DFT results

Q: What does r²SCAN give for Ba2CrTaO6 (P63/mmc)?
A: The bulk modulus is 152 GPa.

Task: estimate the r²SCAN+U result for BaV13O18 (P-1, No. 2).
Answer: bulk modulus 156 GPa

Task: estimate the r²SCAN result for Mn3GaVSe8 (R3m, No. 160).
Answer: bulk modulus 49 GPa

Task: estimate the r²SCAN result for Sc2ZnN (Cmcm, No. 63).
Answer: bulk modulus 115 GPa